When the band of the Si-O stretch of OH bonded to Si (the higher in wavenumber of 2 such; 2 modes per cell) at the reacting site after the step O-H* + SiMe3(NMe2) → O-SiMe2(NMe2)* + CH4 on amorphous SiO2 with 4.1 OH per nm² (1.5 nm² cell) is calculated with PBEsol (remark: not checked against measurements; one small patch, and a learned potential made the glass; the product may have lower forms), the infrared intensity (per cell, field normal to the surface) is 86 km/mol.
We ran PBEsol on the band of the Si-N stretch of NH2 bonded to Hf and Si (mixed with the motion of the slab's own bonds; 5 modes per cell) at the reacting site before the step N-HfCl3* + NH3 → N-HfCl2(NH2)* + HCl (earlier: HfCl4 binds at N-H and loses Cl as HCl) on β-Si3N4(0001) with 6.0 NH2/nm² and 6.0 NH/nm² (1.5 nm² cell) (remark: not checked against measurements) and found that its infrared intensity (per cell, field normal to the surface) is 120 km/mol.